| Crystal | Symmetry | Theory | Density [g/cm³] | Mean distance to the nearest neighbour [Å] | Lattice constant a [Å] | Lattice constant b [Å] | Lattice constant c [Å] | Mean distance from Ge to its 6 nearest neighbours [Å] |
|---|---|---|---|---|---|---|---|---|
| SnHf₂GeO₈ | Immm, No. 71 | DFT-PBEsol | 8.069 | 1.973 | 6.242 | 6.656 | 6.700 | 1.937 |